r²SCAN predicts that SrMg3Pd2 [P6/mmm] has a density of 4.70 g/cm³, an energy above competing phases of 43 meV/atom, a cohesive energy of 3.01 eV/atom and a states at Fermi level of 0.43 per eV per atom.
r2SCAN+rVV10 predicts that Ca1 P2 Pb1 Se6 [Pc] has a density of 5.12 g/cm³ and a cohesive energy of 3.60 eV/atom.
r2SCAN+rVV10 predicts that Li2ZrCl6 [R-3] has a density of 2.63 g/cm³, an energy above competing phases of -23 meV/atom and a cohesive energy of 4.07 eV/atom. Measurements on Li2ZrCl6 (phase not stated) find a density of 2.5 g/cm³ (298 K).
PBEsol predicts that Na1 O3 Tc1 [Pnma] has a density of 5.10 g/cm³ and a states at Fermi level of 0.33 per eV per atom.
r2SCAN+rVV10 predicts that Cs2Ba3I8 [C2] has a density of 4.34 g/cm³ and a cohesive energy of 3.48 eV/atom.
r²SCAN predicts that trisodium orthoborate [Imm2] has a density of 2.45 g/cm³, an energy above competing phases of 27 meV/atom and a cohesive energy of 4.68 eV/atom.
r2SCAN+U gives Co3Fe2O8 [R-3m] a density of 5.38 g/cm³ and an energy above competing phases of 146 meV/atom.
r2SCAN+rVV10 gives MnTi3S6 [R-3] a density of 3.62 g/cm³, an energy above competing phases of -5 meV/atom, a cohesive energy of 5.20 eV/atom and a states at Fermi level of 0.42 per eV per atom.
r2SCAN+rVV10 predicts that Ge1 S3 Sn1 [P21/c] has a density of 3.90 g/cm³, an energy above competing phases of -5 meV/atom and a cohesive energy of 3.80 eV/atom. Experiment gives Ge1 S3 Sn1 (P21/c) a density of 3.879 g/cm³ (monoclinic, calculated from X-ray cell).
PBE gives N4 Si2 Ta1 [P-6m2] a density of 5.45 g/cm³, an energy above competing phases of 92 meV/atom, a cohesive energy of 6.46 eV/atom and a states at Fermi level of 0.31 per eV per atom.
r²SCAN gives Ta9C3H8 [P3m1] a density of 14.01 g/cm³, a cohesive energy of 5.98 eV/atom and a states at Fermi level of 0.38 per eV per atom.
r²SCAN gives Be1 P1 Ta1 [Pnma] a density of 9.79 g/cm³, an energy above competing phases of 236 meV/atom, a cohesive energy of 5.52 eV/atom and a states at Fermi level of 0.13 per eV per atom.